Computed values

one-shot HSE06 on r²SCAN+rVV10 orbitals and geometries gives a free-standing (011) slab of polar orthorhombic (Pca21) Hf0.5Zr0.5O2 with 8 cation layers (polar axis: c, ordering: alternate Hf/Zr planes, surface substitution: O → 2 F, count on each face: 2 per 37 Å² cell) (remark: not checked against measurements; includes the effect of the field from its faces' net charge; rough, as the bare film leaves this phase) an energy change from the bare film (per O replaced by 2 F, taking up HF and giving off H2O, negative if favorable) of -1.840 eV. LDA on r²SCAN+rVV10 geometries predicts that a free-standing (101) slab of polar orthorhombic (Pca21) ZrO2 with 8 cation layers (polar axis c, in-plane lattice relaxed, with areas as cut, with 1 × (OH⁻ added on the positive face and H⁺ added on the negative face) per 37 Å² cell) (remark: not checked against measurements; rough, as the bare film leaves this phase) has an energy change from the bare film (per pair of charges put on the faces, taking up H2O, negative if favorable) of -3.259 eV.